DFT results

| Compound | System | Functional | Remark | Stable defect charge at E_F − E_V = 0, with E_V that of GaN [e] | Charge state with the lowest formation energy for E_F at the CBM of GaN [e] |
|---|---|---|---|---|---|
| Ga dangling bond (backed by three N) with Ge in place of the Ga near the interface of SiO2 on the polar faces of GaN | in the GaN, 0.7 Å away from interface 1 with SiO2, gallium face (0001) | DFT (r2SCAN) | one site in one model; shallow levels aren't counted | 2 | 0.00 |